[DFT (PBEsol)] ordered Ta0.5Nb0.5Sb [No. 44], (100) surface plane, t_film = 7.4 Å: average nearest-neighbour interatomic distance = 2.752 angstrom, vertical distance between the film's topmost and bottommost nuclei = 6.072 angstrom, minimum interatomic distance = 2.634 angstrom
[DFT (PBE)] ordered PtGe0.5Si0.5 [No. 51], (100) surface plane, t_film = 7.5 Å: average nearest-neighbour interatomic distance = 2.471 angstrom, vertical distance between the film's topmost and bottommost nuclei = 5.300 angstrom, minimum interatomic distance = 2.464 angstrom
[DFT (PBEsol)] RuCoGeSi, (100) film, ≈14-Å-thick layer with the outermost Ge substituted by Pb, indices in the ordered crystal's lattice basis: average nearest-neighbour interatomic distance = 2.347 angstrom, thickness t measured between outermost atomic centres = 13.91 angstrom, nearest-neighbor distance between a substituted site and the rest of the film = 2.650 angstrom
[r²SCAN+D3(BJ)] Bi2S3 [No. 166], sheet, 1 monolayer: average nearest-neighbour interatomic distance = 2.773 angstrom, thickness t measured between outermost atomic centres = 6.617 angstrom, cell length a = 4.005 angstrom
[DFT (PBEsol)] CuNi3 [No. 221], (111) surface plane, t_film = 6.0 Å: average nearest-neighbour interatomic distance = 2.436 angstrom, vertical distance between the film's topmost and bottommost nuclei = 4.111 angstrom, minimum interatomic distance = 2.430 angstrom
[DFT (PBEsol)] ScVB2 [No. 11], (010) surface plane, t_film = 6.1 Å: average nearest-neighbour interatomic distance = 1.992 angstrom, vertical distance between the film's topmost and bottommost nuclei = 5.157 angstrom, minimum interatomic distance = 1.696 angstrom
[DFT (PBE)] hcp Ni [P63/mmc], (11-20) surface, 5.0 Å film: average nearest-neighbour interatomic distance = 2.403 angstrom, vertical distance between the film's topmost and bottommost nuclei = 3.519 angstrom, minimum interatomic distance = 2.403 angstrom
[DFT (PBEsol)] Li, (110) film, about 10 Å thick, with Na for the outermost Li: average nearest-neighbour interatomic distance = 2.947 angstrom, thickness t measured between outermost atomic centres = 7.889 angstrom, nearest-neighbor distance between a substituted site and the rest of the film = 3.255 angstrom
[DFT (PBEsol)] PtPdGeSi [No. 26], (010) surface plane, t_film = 12.2 Å: average nearest-neighbour interatomic distance = 2.438 angstrom, vertical distance between the film's topmost and bottommost nuclei = 10.88 angstrom, minimum interatomic distance = 2.362 angstrom
[DFT (PBE)] Pb2SnS2Te [No. 156], (11-20) surface plane, t_film = 4.3 Å: average nearest-neighbour interatomic distance = 2.731 angstrom, vertical distance between the film's topmost and bottommost nuclei = 2.259 angstrom, minimum interatomic distance = 2.607 angstrom
[DFT (r2SCAN)] double perovskite Ba2YNbO6, (110) surface plane, t_film = 9.0 Å: average nearest-neighbour interatomic distance = 2.153 angstrom, vertical distance between the film's topmost and bottommost nuclei = 8.513 angstrom, minimum interatomic distance = 1.836 angstrom
[DFT (PBE)] InSb-I, (110) surface plane, t_film = 11.7 Å: average nearest-neighbour interatomic distance = 2.860 angstrom, vertical distance between the film's topmost and bottommost nuclei = 9.931 angstrom, minimum interatomic distance = 2.841 angstrom